## baddeleyite-type hafnium oxide, zirconium-sulfur pair (ZrHf–SO), charge -1, spin 1/2, on the O site with 3 Hf at a mean 2.08 Å, about C1 symmetry, nucleus: Hf with 6 O at 2.04 to 2.34 Å and 1 S at 2.37 Å, 4.47 Å from the atom with the most spin
PBEsol on HSE06 geometries results
remark: hardly checked against measurements for such a metal; the isotropic part lacks core polarization
isotropic ¹⁷⁷Hf hyperfine coupling a: 7.09 MHz
axial ¹⁷⁷Hf hyperfine coupling b (A∥ = a + 2b): 0.42 MHz